Simulation summary

Q: What does HSE06 on r²SCAN geometries give for an In atom (bonded to 5 O; to 6 O without the defect; 2.38 Å from the defect) at an O vacancy holding one H (charge +1; as H on metal; the missing O was bonded to 3 In and 1 Zn; nearest metals Zn at 1.8 Å, In at 2.1 Å, In at 2.4 Å, In at 2.5 Å and Ga at 3.6 Å) in amorphous InGaZnO4 (remark: such values missed their lab check, which had only other elements; a learned potential made the glass)?
A: The ¹¹⁵In NMR quadrupolar coupling parameter C_Q is 286 MHz.